According to r2SCAN+rVV10, an isolated slab with 5 metal-atom layers built from bulk P21/c HfO2 in the (-111) orientation (4 H2O(ads) per side per cell, cell area 44 Å²) (remark: not checked against measurements; some molecules are loosely bound and turn easily; sensitive to the arrangement of H) has an effective co-ordination number of cation layer 1, counting inwards from the face whose vacuum level is higher of 6.7, an effective co-ordination number of cation layer 2, counting inwards from the face whose vacuum level is higher of 6.8, an effective co-ordination number of cation layer 3, counting inwards from the face whose vacuum level is higher of 6.8, an effective co-ordination number of cation layer 4, counting inwards from the face whose vacuum level is higher of 6.8 and an effective co-ordination number of cation layer 5, counting inwards from the face whose vacuum level is higher of 6.7.

At the r2SCAN+rVV10 level, a freestanding (10-10)-oriented film of wurtzite ZnO (P63mc, 6 cation layers thick) (2 adsorbed H2O per face in a 2×1 cell (34 Å²)) (remark: not checked against measurements) shows an eff. coordination no., cation layer 1 from the surface, avg. of both faces of 4.0, an eff. coordination no., cation layer 2 from the surface, avg. of both faces of 4.0 and an eff. coordination no., cation layer 3 from the surface, avg. of both faces of 4.0.

According to r2SCAN+rVV10, a free-standing (100) film of 6 cation layers cut from antipolar orthorhombic (Pbca) ZrO2 (indexed on a 10.1 × 5.3 × 5.1 Å cell, with 2 HF taken up on each face per 27 Å² cell) (remark: not checked against measurements) has an eff. coordination no., cation layer 1 from the surface, avg. of both faces of 6.6, an eff. coordination no., cation layer 2 from the surface, avg. of both faces of 6.8 and an eff. coordination no., cation layer 3 from the surface, avg. of both faces of 6.8.

According to r2SCAN+rVV10, a free-standing (100) film of 6 cation layers cut from body-centred tetragonal (P42/mnm) GaN (indexed on a 5.5 × 5.5 × 3.2 Å cell, bare) (remark: not checked against measurements) has an eff. coordination no., cation layer 1 from the surface, avg. of both faces of 3.4, an eff. coordination no., cation layer 2 from the surface, avg. of both faces of 3.9 and an eff. coordination no., cation layer 3 from the surface, avg. of both faces of 4.0.